Computed values

Compound  Symmetry  Case  Theory  Remark  Result
hexagonal Ta₄CN₃  P6̄m2  substitutional As on the N site (AsN) (site 1 of 2), 1 in 12  HSE06  doubtful: it includes the strain energy of another functional's geometry  energy of substitution 4.89 eV
tetragonal Ti₃AuAl₂  P4/mmm  -  r²SCAN  -  N(E) within ~0.2 eV of E_F 0.874 states/eV per atom
orthorhombic BaAu₂SiS₂Se₂  P2₁2₁2  -  MACE-MPA-0 (machine-learned potential)  -  V/N 27.6 A^3/atom
rhombohedral CaZnSbH(112̄0) slab  R3m  4.3 Å film  HSE06  -  calculated minimum direct band gap 2.437 eV
monoclinic Na₂TlAs  P2₁/m  -  HISS+SOC  -  calculated energy gap 0.66 eV
trigonal Zn₈S₄Se₃Te  P3m1  substitutional Br on the S site (BrS) (site 3 of 4), 1 in 12  HSE06  -  calculated max. energy gap near E_F 0.801 eV; calculated electronic gap between occupied and empty levels 0.000 eV
orthorhombic TiRu₆Si₅  Cmmm  -  PBEsol  -  elastic Debye temperature θ_D 521.2 K
hexagonal Hf₄AlC₂Te(112̄0) slab  P6̄m2  5.0 Å film  PBEsol  -  γ_surf 2.12 J m-2
orthorhombic Al₆P₅As  C222  substitutional N on the As site (NAs), 1 in 6  HSE06  -  calculated max. energy gap near E_F 2.119 eV; calculated electronic gap between occupied and empty levels 2.119 eV
monoclinic Zn₅Cd₃Hg₂Se₂Te₈  Pm  -  Stillinger-Weber (force field)  -  G_VRH 20.82 GPa; VRH Young's modulus 54.97 GPa; highest phonon frequency at q = 0 for the cell used in the calculation 291.5 cm^-1; energy relative to the composition-weighted average of Cd₄HgSeTe₄ and Zn₄HgSeTe₄ in their R3m forms 1.937 meV atom⁻¹; Voigt-Reuss-Hill Poisson ratio ν_VRH 0.321; polycrystalline P-wave velocity 3.547 km/s
ScMnSi  -  (100) slab, about 8 Å thick (on the ordered crystal's own axes), with Cr for the outermost Mn  PBEsol  -  electron work function 3.86 eV
trigonal FeCoNi₂(101̄0) slab  P3̄m1  4.3 Å film  HISS  doubtful  electron work function 4.47 eV
tetragonal SrAl₁₂  I4/mmm  neutral vacant Al site (VAl) (site 3 of 3), 52-atom cell, Al-rich  PBEsol  -  defect formation enthalpy ΔH_f 0.58 eV
orthorhombic ZrI₂Cl  Amm2  neutral I-on-Cl antisite defect (ICl), 32-atom cell, from the pure elements  r²SCAN+D3(BJ)  -  defect formation enthalpy ΔH_f 0.91 eV
orthorhombic Ag₆ZnSn₂(110) slab  Immm  11.4 Å film  TM  doubtful: it includes the strain energy of another functional's geometry  γ_surf 0.71 J m-2
trigonal V₂WMoTe₈  P3m1  neutral vacant Te site (Va_Te) (site 7 of 8), 48-atom cell  rVV10  doubtful: the moment doesn't fit the electron count, so bands are partly filled on this k-mesh  cell spin magnetic moment 5.078 Bohr magnetons; highest spin moment of any atom 1.206 Bohr magnetons
rhombohedral Li₂MgZnN₂(112̄0) slab  R3m  3.5 Å film  SCAN+rVV10  -  E_vac − E_CBM 2.26 eV
Ta4Co7Ag  R-3m  neutral Ta vacancy (next to 3 Ag, 9 Co and 4 Ta), 36-atom cell  r²SCAN+rVV10  -  N(E) within ~0.4 eV of E_F 1.026 states/eV per atom; spin polarization around the Fermi energy -6.47 %; cell spin magnetic moment 33.98 Bohr magnetons; highest spin moment of any atom 1.704 Bohr magnetons
Sr5Si2As  I4/mcm  neutral Sr vacancy (8-fold site), 32-atom cell  MS-PBEl  -  N(E) within ~0.4 eV of E_F 0.395 states/eV per atom
RuNi3Al4  P4/mmm  Pt substituting for Ni (next to 8 Al and 6 Ni), 1 in 12  PBEsol  -  energy of substitution -0.61 eV
rhombohedral Y₂Sc₂GaN₅  R3̄m  -  HSE06  -  calculated max. energy gap near E_F 1.312 eV; calculated electronic gap between occupied and empty levels 1.312 eV
tetragonal La₂Au₃ZnGa₄  P4̄m2  substitutional Ge on the Ga site (GeGa) (site 1 of 3), 1 in 16  SOGGA  doubtful: it includes the strain energy of another functional's geometry  energy of substitution 0.16 eV
tetragonal antiperovskite Li₂HOCl  -  neutral vacant Cl site (VCl), 40-atom cell  r²SCAN+D3(BJ)  -  cell spin magnetic moment 1 Bohr magnetons; highest spin moment of any atom 0.017 Bohr magnetons
tetragonal Sr₂PdAg  P4/mmm  substitutional K on the Sr site (KSr), 1 in 16  HISS  -  N(E) within ~0.4 eV of E_F 0.373 states/eV per atom